According to hybrid DFT (HSE06), a neutral Ti vacancy in Ti2PdSi2 in P4/mbm (30-atom cell) has a DOS within ~0.4 eV of EF of 0.389 states/eV per atom. According to DFT-PBEsol, the (11-20) surface of Mo2GaB in P63/mmc (4.6 Å film) (remark: doubtful: the cell isn't fully relaxed) has a calculated band gap of 0.0 eV. At the DFT-PBEsol level, BaAgGa₃ in I4mm, #107 shows an E_form of -0.4 eV/atom. At the DFT (LDA) level, Co₂FeGe in Pm3̄m, #221 shows a net magnetic moment μ of 1.3 μ_B/atom. Experimentally, Co2FeGe (L2_1, Fm-3m) has a saturation moment per atom of 1.43 μB.